| formula | system | functional | remark | molecular adsorption energy (negative if bound) [eV] |
|---|---|---|---|---|
| amorphous Al2O3 film surface with an areal OH density of 7.2/nm² | Mo(CO)6 adsorbed on a full inhibitor layer of aniline (bound by aniline + OH* → C6H6N* + H2O; 4.5 per nm²), cell footprint 1.11 nm² | rev-vdW-DF2//r2SCAN+rVV10 | not checked against measurements; one patch of a glass that a learned potential made; the slab has a lower form | -0.28 |
| amorphous HfO2 film surface with an areal OH density of 6.7/nm² | HfCl4 adsorbed on a full inhibitor layer of ethanethiol (bound by EtSH + OH* → C2H5S* + H2O; 3.3 per nm²), cell footprint 1.19 nm² | rev-vdW-DF2//r2SCAN+rVV10 | not checked against measurements; includes a rearrangement of the surface; one patch of a glass that a learned potential made | -1.15 |
| TiN(111) capped by 1 ML O in the next-layer N positions, with one in three O bearing H | tetrakis(dimethylamido)hafnium adsorbed on a full inhibitor layer of trimethoxy(propyl)silane (bound by Si(nPr)(OMe)3 + H* → SiC5H13O2* + CH4O; 1.8 per nm²), cell footprint 1.62 nm² | optB88-vdW//r2SCAN+rVV10 | not checked against measurements | -1.22 |
| amorphous Si3N4 with 4.3 NH2 and 4.3 NH per nm² | H2O adsorbed on a full inhibitor layer of acetylacetone (enol) (bound by Hacac + NH2* → C5H7O2* + NH3; 3.4 per nm²), 1.16 nm² cell | r2SCAN+rVV10 | this method missed its lab check on layers' densities and losses; one patch of a glass that a learned potential made; the slab has a lower form | -0.40 |
| amorphous SiO2 film surface with an areal OH density of 4.1/nm² | H2 adsorbed on a full inhibitor layer of (dimethylamino)trimethylsilane (bound by SiMe3(NMe2) + H* → SiC3H9* + C2H7N; 2.8 per nm²), cell footprint 1.45 nm² | HSE06-D3(BJ)//r2SCAN+rVV10 | r2SCAN+rVV10 missed its lab check on layers' densities and losses; one patch of a glass that a learned potential made; the slab has a lower form | -0.05 |
| clean Ru(0001) | bis(ethylcyclopentadienyl)ruthenium adsorbed on a full inhibitor layer of (dimethylamino)trimethylsilane (bound by SiMe3(NMe2) → SiC5H14N* + ½ H2; 1.9 per nm²), cell footprint 1.57 nm² | r2SCAN+rVV10 | not checked against measurements | -0.63 |
| hydroxylated monoclinic ZrO2(-111), with 4.5 bridging OH per nm² | bis(ethylcyclopentadienyl)ruthenium adsorbed on a full inhibitor layer of butanal (bound by butanal + H* → C4H9O*; 3.0 per nm²), 1.33 nm² cell | r2SCAN+rVV10 | not checked against measurements | -0.72 |
| clean W(110) | tetrakis(tert-butoxo)hafnium adsorbed on a full inhibitor layer of trimethoxy(propyl)silane (bound by Si(nPr)(OMe)3 → SiC5H13O2* + CH2O* + ½ H2; 2.0 per nm²), less one molecule per cell,, cell footprint 1.48 nm² | rev-vdW-DF2//r2SCAN+rVV10 | not checked against measurements; the reference layer relaxed to a lower form | -1.08 |
| clean Cu(111) | Hf(NO3)4 adsorbed on a full inhibitor layer of aniline (bound by aniline → C6H6N* + ½ H2; 5.4 per nm²), cell footprint 1.48 nm² | optB88-vdW//r2SCAN+rVV10 | not checked against measurements | -0.67 |
| bare Mo(110) | tetrakis(dimethylamido)hafnium adsorbed on a full inhibitor layer of ethanol (bound by EtOH → C2H5O* + ½ H2; 5.9 per nm²), 1.54 nm² cell | r2SCAN+rVV10 | not checked against measurements | -0.63 |